Calculated properties

* Zr2CrB2 in P4/mbm: r2SCAN modulus of elasticity in shear 126 GPa, Young modulus 303 GPa
* monoclinic YBiIrO₅ in P2₁/c: r2SCAN+rVV10 atomic volume 12.1 A^3/atom
* Fe4Os in I4/mmm: r2SCAN K0 201 GPa
* monoclinic SrZnS₂ in C2/c: r2SCAN atomic volume 23.7 A^3/atom
* tetragonal Mn₄Pt₂Cu₂N in P4/mmm: r2SCAN atomic volume 12.9 A^3/atom
* (1 0 0)-oriented tetragonal HgGeSb₂ surface in I4̄2d: r2SCAN+rVV10 surface energy 0.55 J m-2
* monoclinic RuSiO₅ in P2: r2SCAN+U atomic volume 12.0 A^3/atom
* orthorhombic NiTiMoO₆ in Pbcn: r2SCAN+U formation enthalpy -2.18 eV atom⁻¹
* SrTiF6 in R-3: r2SCAN K0 3 GPa
* triclinic Y₃MnO₆ in P1̄: r2SCAN+U atomic volume 13.7 A^3/atom
* LiZnIn3Bi4 in R3m, (21-31) surface: r2SCAN+rVV10 surface energy 0.56 J m-2
* orthorhombic CrAuAl₂ in Pmmn: r2SCAN crystal density 7.55 g/cm^3, formation energy ΔEcp relative to the most competing phases 17 meV atom⁻¹, energy of cohesion 3.87 eV atom⁻¹, DOS at the Fermi level 0.27 per eV per atom
* tetragonal Zn₂O in P4₂/mmc: r2SCAN formation enthalpy -0.83 eV atom⁻¹
* cubic Ni₂Cu₃ in P4₁32: r2SCAN (remark: the magnetic order is undecided) net magnetic moment μ 0.14 μB per atom
* orthorhombic Ti₃MnC₄ in Cmmm, double counting: fixed, bands: pbesol, kelvin: 600: PBEsol+DMFT at 600 K with a fixed double counting magnetic-ion contribution to the states at the poorer edge of the DMFT gap (0 if there is no gap or a wide band sets it) 0.00 %
* hexagonal Be₃ScN₃ in P6₃/mmc: r2SCAN formation enthalpy -1.41 eV atom⁻¹
* AlGeBi in P2/m: r2SCAN+rVV10 crystal density 6.53 g/cm^3, energy of cohesion 3.40 eV atom⁻¹, DOS at the Fermi level 0.07 per eV per atom
* monoclinic Cu₂Co₃O₅ in C2/m: r2SCAN+U net magnetic moment μ 0.00 μB per atom
* tetragonal IrMoO₅ in I4/mmm: r2SCAN+rVV10 formation enthalpy -1.35 eV atom⁻¹
* monoclinic W₂MoN₅ in Cm: r2SCAN atomic volume 10.3 A^3/atom
* orthorhombic LaBiZnO₄ in P2₁2₁2₁, NM calculation: r2SCAN+rVV10 crystal density 7.44 g/cm^3, energy of cohesion 5.11 eV atom⁻¹
* orthorhombic MnTiO₄ in Pmn2₁: r2SCAN largest atom-resolved magnetic moment 2.46 μ_B, μ0M 0.00 T, ferromagnetic stabilization energy relative to the lowest competing magnetic order -30.3 meV per magnetic atom
* tetragonal MnNb₂O₃ in P4/mmm: SCAN net magnetic moment μ 0.00 μB per atom
* Zn2SeS in I-42d, shells: S 3p Se 4p: PBEsol-1/2 on S 3p and Se 4p difference between the direct and fundamental band gaps (PBEsol-1/2 on S 3p and Se 4p) 0.00 eV